Computed values

We ran LAK on r²SCAN geometries on a Ga atom (bonded to 4 O; 2.34 Å from the defect) at interstitial H (charge +1; as a hydroxyl; nearest metals Ga at 2.3 Å, Ga at 2.3 Å, Zn at 2.5 Å, In at 2.9 Å and In at 3.0 Å) in amorphous InGaZnO4 of low density (5.53 g/cm³) (remark: such values missed their lab check; a learned potential made the glass; includes a lasting rearrangement of the glass) and found that its ⁷¹Ga quadrupolar coupling constant C_Q is -21.8 MHz.